{"formula": "quadruple perovskite YCu₃Mn₄O₁₂", "case": "(1 0 0)-oriented surface, top layer 2 O, then 2 O and 4 Mn", "xc": "DFT (r2SCAN)", "workfunction [eV]": 5.9}
{"formula": "GaTaO4", "sg": "C2/m", "case": "(100) surface, ending in O over Ga, O and O", "xc": "DFT (r2SCAN)", "shift of the outer O atoms toward the vacuum, relative to the slab midplane [angstrom]": -0.07}
{"formula": "magnesium oxide MgO", "case": "V_O-mediated N_O diffusion, rock-salt, q=-1", "xc": "hybrid DFT (HSE06)", "remark": "this method missed its lab check", "E_mig for diffusion in three dimensions [eV]": 5.25}
{"formula": "KAgO", "sg": "I4/mmm", "case": "F on O's site", "xc": "r2SCAN with HSE06 band edges", "number of unpaired spins in charge state +1": 0.00, "number of unpaired spins in charge state 0": 1, "number of unpaired spins in charge state -1": 0.00}
{"formula": "Ca-Pd-Cu compound Ca₂PdCu", "sg": "P2₁/m, no. 11", "case": "(1 0 -1)-oriented surface, top layer Cu, then Ca", "xc": "DFT (r2SCAN)", "specific surface energy [J m-2]": 0.8}
{"formula": "BaReH9", "sg": "P63/mmc", "case": "(10-12) surface, ending in H over 2 H and 2 H, from the bulk band edges", "xc": "hybrid DFT (HSE06)", "IP [eV]": 7.4}
{"formula": "Li5AlO4", "sg": "Pbca", "case": "O vacancy, site 8c at 0.23 0.24 0.75", "xc": "r2SCAN with HSE06 band edges", "remark": "further charges may be stable", "number of unpaired spins in charge state +2": 0.00, "number of unpaired spins in charge state +1": 1, "number of unpaired spins in charge state 0": 0.00}
{"formula": "LaMnNiGe2", "sg": "I-4m2", "case": "(001) surface, ending in Ge over MnNi and, on the other side, ending in La over Ge", "xc": "DFT (r2SCAN)", "mean E_surf [J m-2]": 1.36, "half the trace of the mean surface stress tensor (tensile positive) [N/m]": 0.1}
{"formula": "ScInS2", "sg": "P63/mmc", "case": "(0001) surface, ending in half a plane of In over S, from the bulk band edges", "xc": "DFT (r2SCAN)", "IP [eV]": 4.2}
{"formula": "lead vanadium iodide PbVI₄", "sg": "C2/m, no. 12", "xc": "r2SCAN+U+rVV10", "area-normalized exfoliation energy [meV/Å^2]": 11.5, "energy of exfoliation [meV atom⁻¹]": 63, "interlayer binding energy for an energetically more favourable stacking [meV/Å^2]": 12.1}
{"formula": "hafnium oxide HfO₂", "sg": "Pca2₁, no. 29", "case": "Sr–H defect pair (Sr_Hf–Hᵢ)", "xc": "hybrid DFT (HSE06)", "metastable charge-state transition level (0/-) referenced to the VBM [eV]": 0.99, "metastable charge-state transition level (0/-) under the CBM [eV]": 5.09, "metastable charge-state transition level (-/2-) referenced to the VBM [eV]": 5.86, "metastable charge-state transition level (-/2-) under the CBM [eV]": 0.22, "metastable charge-state transition level (2-/3-) referenced to the VBM [eV]": 2.41, "metastable charge-state transition level (2-/3-) under the CBM [eV]": 3.68}
{"formula": "InSbSe₃", "sg": "Pnma, no. 62", "case": "(0 0 1)-oriented surface, top layer Se, then Sb, from the bulk band edges", "xc": "r2SCAN+rVV10", "IP [eV]": 5.8}